When the (10-10) surface of V3CN2 [P-3m1] (5.1 Å film) is calculated with LDA (remark: doubtful: it includes the strain energy of another functional's geometry), the surface energy per unit area is 2.71 J/m².